Calculations on Y$_{5}$N$_{4}$ [P$\bar{3}$m1, no. 164] (gap: HSE06, wavelength: 275, period: 100, width: 30, height: 150) with Meep, on r²SCAN yield a 275 nm extinction ratio as a wire-grid polarizer of 19.6 dB and a WGP transmittance at 275 nm of 56 %.